| Crystal | Space group | Theory | Energy offset between the first and second valence bands [eV] |
|---|---|---|---|
| GaBiCaO4 | Cmcm, orthorhombic | r²SCAN | 0.00 |